Calculated properties

Cr6Re7 in R-3m, #166 was studied in r²SCAN, where its bulk modulus equals 346 GPa.

Ru3Sc3Ta in R3m, #160 was studied in r²SCAN, where its bulk modulus equals 147 GPa.